First-principles data

| compound | space group | case | functional | calculated band-gap energy [eV] | observed |
|---|---|---|---|---|---|
| AuCu3-type Ir3U(1 1 1) surface | - | 9.2 Å thin film | r2SCAN+SOC | 0.00 | bulk Ir3U (AuCu3 type, Pm-3m): band gap 0 eV (a metal, no gap) |
| GaAu5Ca | I-4m2 | - | HSE | 0.00 | - |
| Na2TiTeO6 | R3 | - | r²SCAN | 3.22 | - |
| Hf4SiC2 | Cmcm | - | HSE | 0.00 | - |